Q: What does r2SCAN meta-GGA give for TaWCr2P4 (#38) (pressurized to 3 GPa)?
A: The density of states N(E) averaged over approximately EF ± 0.2 eV is 0.378 states/eV per atom.